DFT results

Hf2ZrTiN2 (Pm), superlattice, 1/1 stacking | hybrid DFT (HSE06) | average DOS within approximately ±0.4 eV of the Fermi level 0.523 states/eV per atom
InSn (P-3m1), superlattice, 2/2 stacking | DFT (LDA) | average DOS within approximately ±0.4 eV of the Fermi level 0.500 states/eV per atom
NbMoCN (P-3m1), superlattice, 2/2 stacking | vdW-DF | average DOS within approximately ±0.4 eV of the Fermi level 0.573 states/eV per atom
BaSrCoGe (Pm), superlattice, 2/2 stacking | DFT-PBEsol | average DOS within approximately ±0.4 eV of the Fermi level 1.059 states/eV per atom
NiAuSn4 (P4/mmm) | DFT (LDA) | average DOS within approximately ±0.4 eV of the Fermi level 0.461 states/eV per atom
Lu3AlO (Pm-3m) | DFT (r2SCAN) | average DOS within approximately ±0.4 eV of the Fermi level 0.612 states/eV per atom
NbIrSi (Pnma) | r²SCAN+rVV10+SOC | average DOS within approximately ±0.4 eV of the Fermi level 0.339 states/eV per atom
rock-salt HfN (Fm-3m) | hybrid DFT (HSE06) | average DOS within approximately ±0.4 eV of the Fermi level 0.261 states/eV per atom